First-principles data

| Compound | Case | Theory | Remark | Reaction energy of the ligand's uptake [eV] |
|---|---|---|---|---|
| fluorinated monoclinic HfO₂(1̄11) surface at a F coverage of 18.3 nm⁻² | reaction Hf(C2H5)3* + F* + C2H6(g) → Hf(C2H5)4* + HF(g) at a top Hf atom (originally bonded to 6 F; already out on the surface, 6.3 Å from its lattice site), in a rebuilt form of the surface, 1.31 nm² cell | HSE06-D3(BJ)//r2SCAN+rVV10 | not checked against measurements; includes a rearrangement of the surface; the surface has many rebuilt forms, and lower ones may exist; the surface is metastable, as it has a lower form | 3.00 |
| surface-fluorinated rutile-type SnO₂(110) with an areal F density of 9.3 nm⁻² | reaction Sn(HCOO)2* + F* + HCOOH(g) → Sn(HCOO)3* + HF(g) at a top Sn atom (originally bonded to 5 O and 1 F), 1.29 nm² cell | RPBE//r2SCAN+rVV10 | not checked against measurements; a state may be metastable; sensitive to the slab's thickness | 0.20 |
| (101̄0) LaCl₃ | reaction La* + NMe3(g) → La(NMe3)* at a top La atom (originally bonded to 8 Cl), 1.96 nm² cell | r2SCAN+rVV10 | not checked against measurements | -1.00 |